Calculated properties

HgS₂Te₃Zn₄ (R3m), V_S[0] (site 2 of 2), 40-atom supercell, referenced to the pure elements; r2SCAN+D4; formation enthalpy: 4.03 eV
sodium thallium bromide Na₃Tl₂Br₅ (C2/m); PET-MAD-S 1.6 (machine-learned potential); heat of formation: -1.55 eV per atom
magnesium cobalt silicide Mg₃Co₄Si₄ (I-43m), Cd_Mg, 1/12 substitution; optB88-vdW; DOS within ~0.4 eV of EF: 0.411 states/eV per atom
Mg2GeO4 (Pnma); HSE06+BSE; refractive index at 589 nm including excitonic effects: 1.815; vs experiment: refractive index 1.763 (orthorhombic, at 589 nm, greatest principal value)